First-principles data

Calculations on the Ti-Ir-Ni compound Ti₆IrNi in Pm3̄, no. 200 with r2SCAN meta-GGA yield a theoretical band gap of 0.00 eV.